Computed values

With r2SCAN+rVV10, we obtain for monoclinic HfO<sub>2</sub> (P21/c) alloyed with La and Mo at 12.5% and 6.25% of the metal sites, respectively (zero external stress, random alloy modelled by one Hf<sub>26</sub>La<sub>4</sub>Mo<sub>2</sub>O<sub>64</sub> SQS) (remark: not checked against measurements; the monoclinic phase is strongly distorted) a VRH bulk modulus of 159 GPa and a G<sub>VRH</sub> of 65 GPa.
Calculations on the abstraction reaction SnCl<sub>2</sub> + SiCl<sub>3</sub> → SnCl + SiCl<sub>4</sub> in the gas phase with ωB97X-D3(BJ) yield a first reactant's reacting Sn–Cl bond length of 2.35 Å, a Mayer bond order in reactant 1 of the Sn–Cl bond involved in the reaction of 1.01 and a Hirshfeld stockholder charge of the first reactant's tin atom of 0.49 e.
Calculations on vacancy-compensated Tb-doped Pca2₁ ZrO<sub>2</sub>, Tb on 6.25% of cation sites and vacancies on 1.56% of O sites (σ = 0, Zr<sub>30</sub>Tb<sub>2</sub>O<sub>63</sub> SQS (one configuration), lowest path found for P reversal of 32 f.u., no constraint on the path) with r2SCAN (remark: not checked against measurements) yield a barrier height for polarization switching of 16.8 meV per formula unit.
With r2SCAN ΔSCF on HSE06 geometries, we obtain for a Ga atom (bonded to 4 N at 1.92 to 2.02 Å; 2.4 Å from the defect's centre; 3.5 Å into the GaN from the interface at the Ga face (0001) of GaN) at interstitial H (charge +1; 1.3 Å into the GaN from the interface at the Ga face (0001) of GaN) in a stack of Al2O3 on GaN(0001) (remark: atoms' shifts narrowly missed their lab check; one small model of the interface; the glass has partly ordered) a Ga 2p core-level shift relative to the mean binding energy inside defect-free GaN of 0.51 eV.
Calculations on the reaction Hf(tfac)3* + Cl* + Htfac(g) → Hf(tfac)4* + HCl(g) (tfac = trifluoroacetylacetonate) at a top Hf atom (originally bonded to 4 O and 3 Cl) on chlorinated m-HfO<sub>2</sub>(-111), Cl areal density 9.2 × 10¹⁴ cm⁻² (surface area of 1.31 nm² per cell) with RPBE//r2SCAN+rVV10 (remark: not checked against measurements; crowded by its periodic images; includes the strain of a crowded layer; may include a rearrangement of the surface) yield a reaction energy of the ligand's uptake of -1.79 eV.
Calculations on diffusion of the Si vacancy along the coincidence interface of tetragonal WSi2(110) with N-terminated TiN(111) (domain-matched at 4:9 surface unit cells, 0.2° twist, TiN carrying strains of 1.2% and 0.4%) with PBEsol (remark: the same calculation in r2SCAN missed its lab check; an idealized interface) yield a migration barrier in the easiest direction minus the bulk's, plus the segregation energy of -0.31 eV.
Calculations on a rearranged, otherwise clean β-Si<sub>3</sub>N<sub>4</sub>(0001) slab with HF adsorbed at an areal density of 9.3 nm⁻² (surface area of 1.50 nm² per cell) with RPBE//r2SCAN+rVV10 (remark: a rebuilt layer, which a real surface needn't reach) yield a surface-modification-induced change in vacuum level relative to the electrostatic potential at the slab center of -0.90 eV.
With ωB97M-V/C-PCM//B3LYP-D4, we obtain for the SiH<sub>2</sub>(GeH<sub>3</sub>)-H + ClO⁻ reaction (Si-H oxidation in water, cluster model of SiGe) (stepwise oxidative pathway, 1 M etchant, 3 added explicit waters) (remark: this method missed its lab check; the change with temperature is unreliable; only the oxidant's O transfer was searched, and its Cl transfer may be much faster) a log10 of the reaction rate per bond in 1/s from the Eyring equation at 80 °C with 1 M etchant of -1.5.
With r2SCAN+rVV10 on r2SCAN geometries, we obtain for an interstitial W impurity in carbon-doped silicon oxide (SiCOH) with 2 CH3 per 3 Si (net charge +2, Fermi energy at midgap, cell average over ground-state sites) (remark: not checked against measurements; the glass is a bond-switching model) an incorporation energy with respect to bulk W of 7.24 eV and a solution energy referenced to the isolated W atom of -1.11 eV.
Calculations on an excess Co atom in non-crystalline Na<sub>2</sub>Si<sub>2</sub>O<sub>5</sub> (net charge +2, Fermi energy at midgap, cell average over ground-state sites) with PBEsol on r2SCAN geometries (remark: not checked against measurements; a learned potential made the glass) yield an incorporation energy with respect to bulk Co of 2.21 eV and a solution energy referenced to the isolated Co atom of -3.61 eV.
Calculations on a complex of a missing nitrogen atom and an arsenic-for-nitrogen substitution in hexagonal GaN (overall spin moment 0 μB when the defect charge is +1, 1 μB when it is 0, metastable arrangement when it is +1) with HISS + one-dimensional multiphonon theory with HSE06 coupling (remark: from an extrapolated curve; such values missed their lab check badly, and real capture can be far faster) yield an electron trapping cross-section at 300 K, direct multiphonon mechanism, trap charge +1 before capture of 2.5e-14 cm².
With HSE06 on r2SCAN+rVV10 geometries, we obtain for vacancy-compensated Ca-doped Pca2₁ HfO<sub>2</sub>, Ca on 6.25% of cation sites and vacancies on 3.12% of O sites (ε = +2% (biaxial), (111) film, Hf<sub>30</sub>Ca<sub>2</sub>O<sub>62</sub> SQS supercell, uniform P reversal, spacer and polar layers trading places) (remark: not checked against measurements) a barrier height for polarization switching of 42.9 meV per formula unit.
Calculations on Mn at the coincidence interface of Rh(111) with Ti(0001) (one solute atom per 1.00 nm², matched at 16:13 surface cells, rotated by 13.9°, Ti strained by 1.6% and 1.6%) with RPBE (remark: the same calculation in r2SCAN missed its lab check; an idealized interface, with no sites tried inside the Ti; the conductor would break within itself first) yield a Rice-Wang embrittlement energy per solute atom, signed negative for embrittlers and positive for cohesion enhancers, solute ending up on the Ti fracture surface of 1.21 eV.
With r2SCAN, we obtain for Ca migration by the interstitial mechanism in rutile GeO2 (P42/mnm) (path: the lowest for long-range travel along one line, charge +2) (remark: a rival form or path lies close; not checked against measurements) a minimum eigenvalue of ΔP<sub>ij</sub> = P<sub>ij</sub>(saddle) − ⟨P<sub>ij</sub>(ground state)⟩, averaged over orientations, P being the elastic dipole tensor (positive for expansion) of -20.7 eV, a ΔP<sub>2</sub> (ΔP<sub>1</sub> ≤ ΔP<sub>2</sub> ≤ ΔP<sub>3</sub>), principal values of the saddle-point elastic dipole minus the orientation-averaged ground-state dipole, positive = expansive of 2.2 eV and a largest principal value of the saddle-point elastic dipole tensor relative to the orientationally averaged ground-state dipole tensor (positive for lattice expansion) of 13.1 eV.
With r2SCAN, we obtain for He at a vacancy trap on the Co sublattice of CoAl (Pm-3m) (helium with 8 Al and 6 Co in its coordination shell) (remark: run without spin, though r2SCAN would give the crystal moments) a smallest ħω of the three localized He modes in a rigid host lattice of 67 meV, a He vibrational energy ħω (middle of three modes, frozen host lattice) of 67 meV and an energy of the highest of the three local vibrational modes of He in a frozen host lattice of 67 meV.
Calculations on the reaction CCCH<sub>2</sub>O* + O* → CCCHO* + OH* on the Ir(100) surface with RPBE//rev-vdW-DF2 yield a reaction barrier referenced to the separately adsorbed reactants of 1.22 eV.